First-principles data

* Fm-3m ZrB12(100) on P4/mmm TiAl(001): r2SCAN+rVV10 interface separation energy 5.74 J/m^2, minimum distance across the interface d_min 2.06 angstrom, contact potential difference (CPD) -0.0415 eV